Calculated properties

- pristine tungsten (100) surface, one impact of a neutral 25 eV He atom, normal incidence, impact parameters 1.45 and 1.70 Å to two top-layer W atoms, slab at 0 K, depth measured from the topmost host atom, positive inward: r²SCAN molecular dynamics (remark: one trajectory, not a mean) depth of the projectile (at 0.4 fs) -3.17 Å, depth of the projectile (at 2.3 fs) -2.52 Å, depth of the projectile (at 4.1 fs) -1.87 Å, depth of the projectile (at 6 fs) -1.22 Å, depth of the projectile (at 8 fs) -0.58 Å, depth of the projectile (at 10.1 fs) 0.07 Å